[r2SCAN ΔSCF] alpha-quartz SiO2 (P3221), interstitial F, charge -1, atom: F with 1 Si at 1.72 Å, part of the defect (remark: such values missed their lab check, which had only other elements): F 1s core-level shift with respect to F_O in the +1 charge state = -7.30 eV, initial-state F 1s binding-energy shift with respect to the F_O defect with charge +1 = -7.20 eV, final-state component of the F 1s CLS (vs. F_O with q = +1) = -0.10 eV